DFT results

1. Cs3Ca2Br4Cl3 [Immm]: r2SCAN+rVV10 mean Bader basin volume (Cs) 40.0 Å³, mean Bader basin volume (Ca) 12.9 Å³, mean Bader basin volume (Br) 43.0 Å³, mean Bader basin volume (Cl) 34.3 Å³
2. Cs2AlU3O12 [No. 166]: DFT (r2SCAN) field gradient Vzz (Cs) 1.46 ×10²¹ V/m², field gradient's asymmetry (Cs) 0.00, quadrupole coupling size (Cs) 0.121 MHz, highest NQR line (Cs) 0.026 MHz, field gradient Vzz (Al) 0.30 ×10²¹ V/m², field gradient's asymmetry (Al) 0.00
3. Li3RaSb2 [No. 12]: r2SCAN+rVV10 shifted to the HSE06 gap refractive index at 589 nm (along b) 3.35, refractive index at 589 nm (perpendicular to the bc plane) 3.47, refractive index at 589 nm (along c) 3.70
4. Bi2MgMnSe4Br2 [C2/m]: r2SCAN+rVV10 energy of formation -0.91 eV/atom